Computed values

Ga₃As₂Sb (Imm2), (010) face, 6.3 Å film | LDA | ionization potential 4.78 eV
beta-Ga₂O₃, (100) face, 17.9 Å film | GGA-PBE | ionization potential 7.02 eV
ZnCdS₂, (11-20)-oriented slab, about 8 Å thick (on the ordered crystal's own axes), with Te for the outermost S | WC | ionization potential 5.83 eV
γ-TeO₂ (P2₁2₁2₁), (010) face, 10.2 Å film | r²SCAN | ionization potential 6.03 eV
BiNa₃O₄ (I-42m), (100) face, 10.5 Å film | LDA | ionization potential 5.82 eV
rock-salt ScN (Fm-3m), (001) face, 4.5 Å film | HSE | ionization potential 3.91 eV
Ga₂TeSe (Cm), atomically thin sheet, 3 layers | LDA (remark: doubtful) | ionization potential 4.47 eV
GaInPSb (P3m1), (11-20) face, 4.2 Å film | GGA-PBEsol | ionization potential 5.34 eV
Al3Sb2As (P3m1), (11-20) surface, 4.3 Å film | GGA-PBE | ionization potential 5.29 eV
CsAsF₆ (R-3), (11-20) face, 11.1 Å film | HSE06@PBE | ionization potential 11.03 eV
BaSiN₂ (Cmce), (001) face, 7.7 Å film | HSE06@PBE | ionization potential 3.80 eV
black As, atomically thin sheet, 2 layers | rev-vdW-DF2 | ionization potential 4.48 eV
ScSbSeTe₂ (R3m), atomically thin sheet, 2 layers | LAK (remark: doubtful) | ionization potential 4.40 eV
MoW₂S₃Se₃ (Cm), atomically thin sheet, 2 layers | vdW-DF-cx (remark: doubtful) | ionization potential 5.03 eV
GeP, atomically thin sheet | GGA-PBE | ionization potential 5.66 eV
HgCdS₂ (Pca2₁), (100) face, 7.2 Å film | GGA-PBE | ionization potential 5.82 eV